At the r²SCAN+U+rVV10 level, Cs4CrCl6 (space group P4/mnc) shows a minimum Cr–Cl interatomic distance of 2.39 Å and a minimum Cs–Cl interatomic distance of 3.39 Å.
At the DFT-HSE06 level, monoclinic strontium ruthenium nitride Sr<sub>8</sub>Ru<sub>3</sub>N<sub>8</sub> (space group C2/m) shows a computed bandgap energy of 0.13 eV.
At the DFT-HSE06 level, BaAg2ZrF8 (space group P2/m) shows a computed lowest direct bandgap of 4.42 eV and a computed E<sub>g</sub> (with SOC) of 4.35 eV.
According to r²SCAN+U, Mn2Fe3V(PO4)6 (space group R3) has a stiffness matrix element C<sub>15</sub> of -0.4 GPa.
At the DFT-r2SCAN level, tetragonal hafnium ruthenium rhodium germanide HfRuRhGe (space group I-4m2) shows a 4s orbital population per Ge atom (occupied states) of 1.3, a centre of gravity of the occupied Ge 4s states with respect to the Fermi energy of -9.94 eV, a 4p orbital population per Ge atom (occupied states) of 2.8 and a centre of gravity of the occupied Ge 4p states with respect to the Fermi energy of -4.52 eV.
According to r²SCAN+rVV10, Tl3Cu3Ta2S8 (space group C2) has a 6s orbital population per Tl atom (occupied states) of 1.9, a normalized first moment of the occupied Tl 6s projected density of states about the VBM of -4.49 eV, a 6p orbital population per Tl atom (occupied states) of 0.9, a 3d orbital population per Cu atom (occupied states) of 9.6, a normalized first moment of the occupied Cu 3d projected density of states about the VBM of -2.07 eV and a 5d orbital population per Ta atom (occupied states) of 3.8.
At the DFT-r2SCAN level, tetragonal La-Sc-Pd-Ga compound La<sub>2</sub>ScPd<sub>4</sub>Ga<sub>3</sub> (space group P-4m2) shows a density of electronic states at ε<sub>F</sub> of 0.65 per eV per atom.
According to DFT-r2SCAN, tetragonal Ba-Pd-Pt-Al compound Ba<sub>2</sub>PdPt<sub>3</sub>Al<sub>4</sub> (space group P-4m2) has a reflectivity for light of wavelength 450 nm of 55 %, a reflectivity for light of wavelength 550 nm of 61 %, a reflectivity for light of wavelength 633 nm of 66 % and a reflectivity for light of wavelength 650 nm of 67 %.
At the DFT-r2SCAN level, Sr2CoScAsO3 (space group P4/nmm) shows an average partial charge on strontium by Bader partitioning of 1.55 e, an average partial charge on cobalt by Bader partitioning of 0.08 e, an average partial charge on scandium by Bader partitioning of 1.99 e, an average partial charge on arsenic by Bader partitioning of -0.80 e and an average partial charge on oxygen by Bader partitioning of -1.46 e.
At the r²SCAN+U+rVV10 shifted to the HSE06 gap level, monoclinic rubidium vanadium iodide Rb<sub>2</sub>VI<sub>5</sub> (space group Cm) shows a computed onset–gap separation (E<sub>onset</sub> − E<sub>gap</sub>) of 0.43 eV, a lowest photon energy with direct absorption coefficient α<sub>dir</sub> ≥ 10 μm⁻¹ of 2.66 eV, a direct absorption coefficient at 589 nm of 0.14 per μm and a η<sub>max</sub> of an ideal 0.5 μm thick solar cell (direct transitions only) of 13.7 %.
According to r²SCAN+rVV10, monoclinic RuLa<sub>4</sub>SeS<sub>2</sub> (space group P2/m) has a ħω_p of 2.67 eV, a root mean square (RMS) electron velocity on the Fermi surface of 3.21 ×10⁵ m/s, a ρ<sub>0λ</sub> product of 24.4 ×10⁻¹⁶ Ω m², a ħω_p,min of 2.16 eV, an ω<sub>p</sub>,max of 3.12 eV and an electrical resistivity times electron mean free path (ρ·λ) for transport along the best axis of 18.2 ×10⁻¹⁶ Ω m².
According to r²SCAN+U, monoclinic copper iron gold oxide CuFeAu<sub>2</sub>O<sub>6</sub> (space group C2/c) has a stiffness matrix element C<sub>11</sub> of 256 GPa, a stiffness matrix element C<sub>12</sub> of 112 GPa, a stiffness matrix element C<sub>13</sub> of 115 GPa, a stiffness matrix element C<sub>22</sub> of 153 GPa, a stiffness matrix element C<sub>23</sub> of 98.9 GPa and a stiffness matrix element C<sub>33</sub> of 251 GPa.